First-principles data

When a substitutional fluorine impurity (F_O) in amorphous InGaZnO₄ (at an O site originally bonded to Ga at 1.86 Å, Ga at 1.90 Å, Zn at 2.06 Å, In at 2.29 Å) is calculated with DD-PBE0 (remark: a learned potential made the glass; not checked against measurements; one site in one model; the ion has left its site, so it's more like an interstitial near a neutral vacancy), the (+/-) transition level below the conduction band is -0.25 eV.